Simulation summary

Formula & Space group & Case & Theory & Calculated band gap [eV] & experiment \\
\hline
MgGa2Te3Se & P1 & - & r²SCAN & 2.0 & - \\
Rb4H4TeS3 & Cm & - & r2SCAN+D3(BJ) & 1.5 & - \\
ZnIn2ZrN4 & I-4 & in the ZnSc2ZrN4 lattice & PBEsol0 & 3.3 & - \\
Sr2H2BrI & P4mm & - & HSE06 & 4.5 & - \\
ordered K0.5Na0.5AgC2N2 & P2/m & - & LDA & 2.8 & - \\
Lu3Zr & Pm-3m & in the Sc3Zr lattice & PBEsol & 0.0 & - \\
PdCuS2 & Pmna & in the PtCuS2 lattice & MS-PBEl & 0.0 & - \\
Rh3In & P6_3/mmc & - & PBEsol & 0.0 & - \\
MgSnO3 & C2/m & - & AM05 & 2.1 & MgSnO3 (phase not stated): optical gap 3.38 eV (film, direct allowed, spray-deposited from 1:1 Mg:Sn solution, annealed at 500 C, Tauc plot) \\
AgCNTe & Pnnm & - & M06-SX & 3.0 & - \\
AuGaTe2 & P1 & (001) plane strained biaxially by +1% & M08-SO & 2.6 & - \\
Ti3Mo3N4 & P4mm & - & HSE06 & 0.0 & - \\